DFT results

Calculations on a surface Hf atom (bonded to 4 O and 2 H; 0.8 Å below the adsorbate-free surface's top heavy atom) beside reacted SiHMe3 (split into C3H9Si (on Hf and O) and H (on Hf)) on pristine (001) facet of m-HfO$_2$ (coverage 0.95 per nm²) with r2SCAN ΔSCF on r2SCAN+rVV10 geometries (remark: its lab check passed, but had no case like this; the surface is metastable, as it has a lower form; other products may be lower; less sure for a transition metal in a compound) yield a Hf 4f7/2 core-level shift with respect to the substrate line of -0.02 eV, a Hf 4f7/2 core-level shift excluding final-state screening, relative to the same line of the substrate of -0.12 eV and a Hf 4f7/2 core-level shift from the substrate line (final-state part only) of 0.10 eV.